{"compound": "single Cu adatom on the Ru_0.75Pd_0.25 top layer of Ru(0001)", "method": "r²SCAN+rVV10", "remark": "the added element's arrangement is assumed", "minimum adatom–Ru distance at the TS of the lowest-barrier hop [Å]": 2.38, "h_TS of the easiest hop (zero at the clean surface's outermost atom) [Å]": 1.87, "Bader charge at the transition state for the most favourable hop [e]": 0.12, "absolute Hirshfeld spin moment of the adatom at the saddle point of the easiest hop [Bohr magnetons]": 0.00}